First-principles data

crystal, case, functional, remark, result
amorphous InGaZnO4 of low density (5.53 g/cm³), "O atom (bonded to 2 Ga and 1 Zn; 2.97 Å from the defect) at an O vacancy (charge 0; the missing O was bonded to 1 In, 2 Ga and 1 Zn; nearest metals Ga at 1.7 Å, Zn at 1.8 Å, In at 2.4 Å, Ga at 2.5 Å and Ga at 3.4 Å)", DFT (r2SCAN), such values missed their lab check; a learned potential made the glass, oxygen-17 quadrupolar coupling C_Q 5.87 MHz; quadrupolar asymmetry 0.55
amorphous In-Ga-Zn oxide (In:Ga:Zn = 3:2:1), "O atom (bonded to 3 Ga; 2.39 Å from the defect) at an O vacancy holding one H (charge -1; as H on metal; the missing O was bonded to 2 In and 2 Ga; nearest metals In at 2.0 Å, In at 2.3 Å, Ga at 2.3 Å, Ga at 2.3 Å and In at 2.9 Å)", DFT (r2SCAN), "such values missed their lab check; a learned potential made the glass; it may ionize in a larger cell; metals trap two of the electrons, and in HSE06 such forms are almost never as stable as charge +1", oxygen-17 quadrupolar coupling C_Q 5.33 MHz; quadrupolar asymmetry 0.35
amorphous indium gallium zinc oxide with an atomic ratio of In:Ga:Zn = 3:1:2, "O atom (bonded to 4 In at 2.02 to 2.39 Å), pristine, quenched model 3", LAK on r2SCAN geometries, such values missed their lab check; a learned potential made the glass, oxygen-17 quadrupolar coupling C_Q 1.76 MHz
amorphous indium gallium zinc oxide with an atomic ratio of In:Ga:Zn = 1:3:6, "O atom (bonded to 1 Ga and 3 Zn; 3.28 Å from the defect) at an O vacancy holding one H (charge +1; as H on metal; the missing O was bonded to 1 Ga and 3 Zn; nearest metals Zn at 1.7 Å, Zn at 1.9 Å, Zn at 2.2 Å, Ga at 2.9 Å and Zn at 2.9 Å)", HSE06 on r2SCAN geometries, such values missed their lab check; a learned potential made the glass, oxygen-17 quadrupolar coupling C_Q -3.00 MHz